We ran a mean-field microkinetic model on rev-vdW-DF2 (worse than guessing on published processes) on thermal atomic layer deposition of W on W(110) using WOCl4, HI and H2, pulsed in that order (doses: 10 Pa for 2 s then 100 Pa for 10 s then 100 Pa for 10 s, with 5 s purges) (remark: this model missed its lab check; no growth of W; that may be false, as this functional puts deposition too far uphill; a gap in growth may be false, as a full layer can jam in the model) and found that its net W loading per cycle at T = 200 °C is 0.00 atoms/nm².